Calculated properties

V7Te [Pm-3] | r2SCAN | modulus of rigidity 95 GPa | elastic modulus (E) 242 GPa
Ni<sub>5</sub>Fe<sub>3</sub>Si [#123] | r2SCAN | modulus of rigidity 86 GPa | elastic modulus (E) 224 GPa
TcSn<sub>4</sub>Ti<sub>15</sub>O<sub>40</sub> [#2] | r2SCAN | modulus of rigidity 103 GPa | elastic modulus (E) 263 GPa
Ru<sub>2</sub>Na<sub>2</sub>O<sub>7</sub> [#46] | r2SCAN | modulus of rigidity 67 GPa | elastic modulus (E) 171 GPa
Pt<sub>4</sub>Fe<sub>3</sub>Mo [#123] | r2SCAN | modulus of rigidity 109 GPa | elastic modulus (E) 281 GPa
AgCuAl2Se4 [I-42m] | r2SCAN | modulus of rigidity 23 GPa | elastic modulus (E) 63 GPa
Ti<sub>9</sub>Mg<sub>6</sub>N<sub>16</sub> [#166] | r2SCAN | modulus of rigidity 157 GPa | elastic modulus (E) 377 GPa
Al<sub>2</sub>CS [#122] | r2SCAN | modulus of rigidity 75 GPa | elastic modulus (E) 186 GPa
ThCeO<sub>4</sub> [#166] | r2SCAN+rVV10 | modulus of rigidity 87 GPa | elastic modulus (E) 229 GPa
ZnMgSiO<sub>4</sub> [#74] | r2SCAN | modulus of rigidity 106 GPa | elastic modulus (E) 270 GPa
IrSr<sub>2</sub>O<sub>5</sub> [#146] | r2SCAN | modulus of rigidity 46 GPa | elastic modulus (E) 117 GPa
Sc<sub>31</sub>BaS<sub>32</sub> [#123] | r2SCAN | modulus of rigidity 56 GPa | elastic modulus (E) 142 GPa
ordered BeGe<sub>0.5</sub>Si<sub>0.5</sub>As<sub>2</sub> [#82] | r2SCAN | modulus of rigidity 61 GPa | elastic modulus (E) 146 GPa
ordered TaGa<sub>2.5</sub>Al<sub>0.5</sub> [#4] | r2SCAN+rVV10 | modulus of rigidity 103 GPa | elastic modulus (E) 251 GPa
VMg<sub>2</sub>O<sub>5</sub> [#58] | r2SCAN+U | modulus of rigidity 39 GPa | elastic modulus (E) 102 GPa
antiperovskite InNi<sub>3</sub>N | r2SCAN+rVV10 | modulus of rigidity 75 GPa | elastic modulus (E) 201 GPa
CsTiW3Si8N16 [P-6m2] | r2SCAN | modulus of rigidity 50 GPa | elastic modulus (E) 129 GPa
PtMg<sub>2</sub>O<sub>4</sub> [#122] | r2SCAN | modulus of rigidity 64 GPa | elastic modulus (E) 169 GPa
Mo<sub>2</sub>Nb<sub>2</sub>C<sub>3</sub> [#12] | r2SCAN | modulus of rigidity 124 GPa | elastic modulus (E) 314 GPa
ordered Hg<sub>0.5</sub>Cd<sub>0.5</sub>Te [#121] | r2SCAN+rVV10 | modulus of rigidity 8 GPa | elastic modulus (E) 20 GPa
La4O4(O2)3 [C2/m] | r2SCAN | modulus of rigidity 34 GPa | elastic modulus (E) 86 GPa
Ta<sub>21</sub>O<sub>25</sub> [#65] | r2SCAN | modulus of rigidity 73 GPa | elastic modulus (E) 185 GPa
Na<sub>3</sub>PoF [#221] | r2SCAN+rVV10 | modulus of rigidity 23 GPa | elastic modulus (E) 55 GPa
RbF·H<sub>2</sub>O [#8] | r2SCAN+rVV10 | modulus of rigidity 8 GPa | elastic modulus (E) 21 GPa
BeCa<sub>2</sub>As<sub>2</sub> [#72] | r2SCAN+rVV10 | modulus of rigidity 39 GPa | elastic modulus (E) 97 GPa
KPd11Ag24 [Cm] | r2SCAN | modulus of rigidity 35 GPa | elastic modulus (E) 95 GPa
Ga<sub>4</sub>In<sub>2</sub>S<sub>9</sub> [#36] | r2SCAN+rVV10 | modulus of rigidity 19 GPa | elastic modulus (E) 50 GPa
V<sub>2</sub>O<sub>5</sub> [#87] | r2SCAN+D4 | modulus of rigidity 30 GPa | elastic modulus (E) 75 GPa
Be<sub>3</sub>Zn<sub>2</sub>MgS<sub>6</sub> [#33] | r2SCAN | modulus of rigidity 44 GPa | elastic modulus (E) 112 GPa
CdS [#194] | r2SCAN+rVV10 | modulus of rigidity 20 GPa | elastic modulus (E) 55 GPa [experiment: CdS (P63mc): Young's modulus = 45 GPa; CdS (hexagonal, P63mc): shear modulus = 15 GPa (polycrystal, 293 K)]
ordered HfGa<sub>0.5</sub>Al<sub>0.5</sub> [#12] | r2SCAN | modulus of rigidity 78 GPa | elastic modulus (E) 193 GPa
Fe<sub>10</sub>BaGe<sub>5</sub> [#83] | r2SCAN | modulus of rigidity 41 GPa | elastic modulus (E) 107 GPa